Calculated properties

Co4Ni4AsP3 in I4mm (at 5 GPa) was studied in r²SCAN, where its theoretical band gap equals 0.00 eV.
Within WC, rhombohedral LaNiCuGa in R3m, No. 160 is found to have a density of states within about 0.2 eV of the Fermi level of 0.709 states/eV per atom and a mean Fermi velocity of 3.877 10⁵ m/s.
Within r²SCAN, tetragonal BaSrBiF in P4/nmm, No. 129 (remark: without LO-TO splitting) is found to have a highest zone-center phonon of 203 cm⁻¹.
TiMoSi2 in Immm was studied in AM05 (remark: doubtful: it includes the strain energy of another functional's geometry), where its formation energy equals -0.46 eV per atom.
Within MS1, tetragonal Rb2NiBr5 in I4mm, No. 107 is found to have a magnetic moment of 0.12 μB per atom.
rhombohedral ordered Sr0.5Ca0.5O in R-3m, No. 166 (under biaxial strain of -1.5% in the (11-20) plane) was studied in AM05, where its volume equals 15.1 Å³ per atom.
Within r²SCAN, tetragonal Sr8BaLaZn2 in I4/mmm, No. 139 is found to have a formation energy of 0.01 eV per atom.
Within GFN1-xTB (tight binding), hexagonal SiC in P-6m2, No. 187 (uniaxial [11-20] strain of -0.5%) is found to have an energy relative to the unstrained cell of 0.438 meV/atom and a uniaxial stress, positive in tension of -1.727 GPa.
Within HSE06+D3(BJ), trigonal ordered In0.5Ga0.5S0.25Te0.75 in P3m1, No. 156 (under biaxial strain of +3% in the (0001) plane, other dimensions fixed) is found to have a theoretical smallest direct gap of 0.619 eV, an energy relative to the unstrained cell of 14.67 meV/atom and a mean in-plane stress, positive in tension of 2.651 GPa.
rhombohedral ordered Cd0.8Zn0.2S0.4Te0.6 in R3m, No. 160 was studied in PET-MAD-S 1.6 (machine-learned potential), where its lowest optical phonon at the zone centre (negative if imaginary) equals 23.74 cm⁻¹.
Within r²SCAN, orthorhombic Cd2ZrO4 in Pbam, No. 55 (using the Ca2ZrO4 cell parameters) (remark: without LO-TO splitting) is found to have a highest zone-center phonon of 613 cm⁻¹.
trigonal Mg3Cd2ZnS6 in P3m1, No. 156 was studied in r²SCAN, where its volume equals 23.1 Å³ per atom.
Within revTPSS, tetragonal FeCo2AlC in P4/mmm, No. 123 (under biaxial strain of +2% in the (100) plane, other dimensions fixed) is found to have a density of states within about 0.2 eV of the Fermi level of 0.570 states/eV per atom, a spin polarisation near the Fermi level of 7.09 % and a largest spin moment on one atom of 0.687 μB.
monoclinic Sc2TiNbO7 in Cm, No. 8 was studied in vdW-DF-cx, where its theoretical band gap equals 0.00 eV.
Within HSE06, tetragonal HfTaNb in I4mm, No. 107 (remark: without LO-TO splitting) is found to have a highest zone-center phonon of 190 cm⁻¹.
hexagonal HfWCS in P-6m2, No. 187 was studied in r2SCAN+SOC, where its formation energy equals -0.74 eV per atom.